| Crystal | System | Functional | Net spin on all the Ga atoms [electrons] | Net spin on all the Ir atoms [electrons] | Net spin on all the N atoms [electrons] |
|---|---|---|---|---|---|
| wurtzite GaN | Ir(Ga), q = +1, S = 1/2, approximate Cs symmetry | DD-PBE0 on HSE06 geometries | 0.06 | 0.56 | 0.38 |